Calculated properties

- amorphous HfO2 on amorphous InGaZn4O7, O atom (bonded to 3 Zn at 1.98 to 2.08 Å and 1 In at 2.15 Å; 2.9 Å from the defect's centre; 5.7 Å into the amorphous InGaZn4O7 from the interface) at an O vacancy (charge 0; 5.5 Å into the amorphous InGaZn4O7 from the interface) in a stack: DFT-HSE06 (remark: one small model of the interface) O IAO charge (ground state) -1.20 e